Simulation summary

* Al1 Ga1 In2 Se6 (space group C2/c, #15): GGA-PBEsol polycrystalline shear wave velocity 1.673 km s⁻¹, Debye temperature from elastic constants 188.2 K
* Ag1 Cr4 Se4 Te4 Zn1 (space group Imm2, #44): PET-OMat-S (machine-learned potential) polycrystalline shear wave velocity 1.793 km s⁻¹, Debye temperature from elastic constants 207.8 K